## hexagonal ScBN$_{2}$ (No. 189)
SevenNet-0 (machine-learned potential) results
remark: doubtful: it includes the strain energy of another functional's geometry
formation energy: -0.97 eV per atom

## trigonal AgRbGeF$_{6}$ (No. 156), in the RbKGeF$_{6}$ lattice
HSE06@PBE results
theoretical band gap: 5.04 eV

## LiMnAs (P4/nmm), +1% uniaxial strain along [110]
PBEsol results
magnetic moment: 0.52 μB per atom

## trigonal In$_{2}$LuScO$_{6}$ (No. 164)
PBE results
electron effective mass: 0.31 electron masses